Q: What does DFT (r2SCAN) give for LaMn7O12 (Im-3) (transition: Curie)?
A: The energy of disordered spins above the order is 84 meV per spin, the share of their size that disordered spins keep is 97 % and the change of pressure as the spins disorder is -2.0 GPa.

Q: What does DFT (r2SCAN) give for Co3Ni (P63/mmc) (transition: Curie)?
A: The energy of disordered spins above the order is 339 meV per spin, the share of their size that disordered spins keep is 91 % and the change of pressure as the spins disorder is 2.1 GPa.

Task: estimate the DFT (r2SCAN) result for ferric oxide (C2) (transition: Curie).
Answer: energy of disordered spins above the order 129 meV per spin, share of their size that disordered spins keep 101 % and change of pressure as the spins disorder 2.0 GPa

Task: estimate the DFT (r2SCAN) result for Co2Mn2OS3 (C2) (transition: Curie).
Answer: energy of disordered spins above the order 85 meV per spin, share of their size that disordered spins keep 101 % and change of pressure as the spins disorder 1.4 GPa

Q: What does DFT (r2SCAN) give for LaMn2AcO6 (R32) (transition: Curie)?
A: The energy of disordered spins above the order is 155 meV per spin, the share of their size that disordered spins keep is 97 % and the change of pressure as the spins disorder is -0.5 GPa.